Simulation summary

With LAK on r²SCAN geometries, we obtain for an In atom (neighbours O at 2.08, 2.10, 2.15, 2.20, 2.36 and 2.54 Å; nearest metal Ga at 3.06 Å; 4.1 Å from the defect) at an O vacancy holding one H (charge 0; as H on metal; the missing O was bonded to 1 In, 1 Ga and 1 Zn; nearest metals Zn at 1.7 Å, Ga at 2.0 Å, In at 2.6 Å, Ga at 3.1 Å and Ga at 3.3 Å) in amorphous 1:2:1 indium-gallium-zinc oxide (remark: not checked against measurements; a learned potential made the glass; it may ionize in a larger cell; the isotropic part lacks core polarization; this form is never the stable one in HSE06) a ¹¹⁵In hyperfine tensor average (Axx + Ayy + Azz)/3 of 64.8 MHz, a ¹¹⁵In hyperfine interaction along the principal axis of weakest coupling of 64.3 MHz, a principal value of A(¹¹⁵In) with the second-largest magnitude of 64.4 MHz and a ¹¹⁵In hyperfine interaction along the principal axis of strongest coupling of 65.8 MHz.
Calculations on a C dopant on an Al site paired with a Si dopant on an Al site in alpha-aluminum oxide (charge +1, spin 1/2, about C3 symmetry, nucleus: Al with 6 O at 1.82 to 2.17 Å, 3.0 Å from the atom with the most spin, mean of 3 alike) with DFT-HSE06 yield a ²⁷Al CQ of 5.09 MHz, a η_EFG of 0.58, a net unpaired spin inside the atomic Voronoi polyhedron of 0.003 electrons, a local s-channel spin population (PAW-sphere projection) of 0.001 electrons, a PAW-sphere p spin population of the atom of 0.001 electrons and a d-projected spin magnetization within the atom's PAW sphere of 0.001 electrons.
With B3LYP-D4/C-PCM, we obtain for the transition state in the aqueous oxidation of the Si-H bond of Si(SiH3)3-H (a cluster model of silicon) by H2O2 (no further explicit waters, etchant at 1 mol/L, one-step oxidation; at this point: Si-O forms, H-O forms, Si-H breaks, O-O breaks and H transfer) (remark: a closed shell was kept, though an open one is lower) an internuclear distance of the scissile Si–H bond to the leaving group of 1.671 angstrom, a magnitude of the imaginary wavenumber of 833 cm^-1, a Si-O distance (forming bond) of 2.890 angstrom and an angle θ between the incipient bond and the bond to the leaving group (LG) of 7 deg.
With DFT-r2SCAN, we obtain for an In atom (bonded to 6 O; 3.51 Å from the defect) at an O vacancy (charge +2; the missing O was bonded to 3 In and 1 Ga; nearest metals In at 2.1 Å, Ga at 2.4 Å, In at 2.5 Å, In at 2.7 Å and Ga at 3.3 Å) in amorphous In-Ga-O with In:Ga = 3:1 (remark: such values missed their lab check, which had only other elements; a learned potential made the glass) a quadrupole coupling constant C_Q of ¹¹⁵In of -231 MHz and a quadrupolar asymmetry of 0.27.
Calculations on B diffusing interstitially in trimolybdenum silicide (space group Pm-3n, no. 223) with r²SCAN + harmonic transition-state theory (remark: not checked against measurements; most of the impurity would be trapped at vacancies, so a measured diffusivity would be lower) yield a log₁₀[D(100 °C)/(m² s⁻¹)] of -11.5, a log₁₀[D(400 °C)/(m² s⁻¹)] of -9.4, a log₁₀[D(800 °C)/(m² s⁻¹)] of -8.5, an activation energy for diffusion from the Arrhenius slope at 400 °C of 0.34 eV and a log₁₀ of the diffusivity prefactor in m²/s at 400 °C of -6.9.
With DFT-HSE06, we obtain for interstitial C near the SiO2/4H-SiC interfaces on both polar faces (model 3) (0.6 Å into the amorphous SiO2 from interface 2, the C face, (000-1), of 4H-SiC against SiO2, bonded to 1 C + 1 O at charge +2, bonded to 1 C + 1 H + 1 O + 1 Si at charge -2, Fermi level at the VBM of 4H-SiC, against graphite) (remark: one site in one model; includes a wider rearrangement of the stack; a charge may be bound only by the small cell; not checked against measurements) an E_f (q = -1) of 5.59 eV.
With HSE06 (relaxed in HSE06), we obtain for the F_O defect in a-In-Ga-Zn-O with a cation ratio of In:Ga:Zn = 2:1:1 (O site originally coordinated by two Ga (1.86, 1.88 Å), one Zn (2.10 Å) and one In (2.14 Å)) (remark: a learned potential made the glass; not checked against measurements; one site in one model; includes a lasting rearrangement of the glass) a Fermi level, counted upwards from the conduction band minimum, at which the ion takes two electrons and parts into a neutral O vacancy and a distant ion (charge +1) of 0.66 eV.
Calculations on a dangling bond of N3≡Ga• type near the SiO2 interface with both polar faces of Al0.25Ga0.75N (0.6 Å into the Al0.25Ga0.75N from interface 1, the metal face, (0001), of Al0.25Ga0.75N against SiO2, total charge 0, reaction: among the atoms of Ga-H + HF, a step that breaks Ga-H and F-H and forms Al-F and H-H) with HISS (remark: one path at one site in one model; a more direct path may be much lower; an end point may not be fully relaxed; not checked against measurements) yield an ETS − [E(neutral passivated site) + E(HF, gas)] of -0.54 eV.
With TASK, we obtain for an O vacancy with added H near the interface of SiO2 on Si0.75Ge0.25(001) strained to Si (0.3 Å into the Si0.75Ge0.25 from interface 1) (remark: one site in one model; the same calculation in HSE06 missed its lab check) a Fermi level position above the Si0.75Ge0.25 VBM where the stable charge state changes between +1 and 0 of 0.38 eV and a Fermi level position above the Si0.75Ge0.25 VBM where the stable charge state changes between 0 and -1 of 0.41 eV.
Calculations on the etch step (*C)2(*CH)CH → the surface without it + CH2(g) (CH2 leaving, with its neighbour's H) on dimerized diamond(100)-(2×1) surface with a full monolayer of H, one per dimer atom (cell area 1.01 nm²) with HSE06-D3(BJ)//r²SCAN+rVV10 (remark: not checked against measurements) yield a ΔE of reaction to fully separated products, at the best site located of 11.17 eV.
Calculations on Ar diffusing interstitially in platinum (space group Fm-3m, no. 225) (host Pt pushed off its site and replaced by Ar in the relaxed initial state) with r²SCAN+rVV10 on rescaled r²SCAN geometries (remark: not checked against measurements; run without spin, though r2SCAN would give the crystal moments; the small cell strains the interstitial, raising its energy; the small cell strains the saddle, raising its energy; the barrier differs much at the rougher settings that chose the path; reaching this path from the most stable site may cost more) yield an Em (3D diffusion, without ZPE) of 0.72 eV and a 3D diffusion barrier with r2SCAN zero-point correction of 0.71 eV.
With DFT-HSE06, we obtain for a B dopant on a Si site paired with a Sn dopant on a Si site in low quartz (silica) (lowest-energy configuration for each charge state) (remark: not checked against measurements) a charge-state -1 relaxation volume, Fermi level pinned to the valence band edge of -3.0 Å3, a relaxation volume ΔV_rel of the -1 charge state, Fermi energy at the conduction band edge of -19.8 Å3, a sensitivity of the defect formation energy to biaxial tensile strain in the (001) plane, charge state -1, electron chemical potential at the VBM of -3 meV/%, a dE_f/dε for uniaxial stress ∥ [100] (ε > 0 in tension, q = -1, EF = E_VBM, min. over orientations) of -27 meV/% and a maximum strain derivative of the defect formation energy over orientations, uniaxial tension along [100], charge state -1, Fermi level at the VBM of 39 meV/%.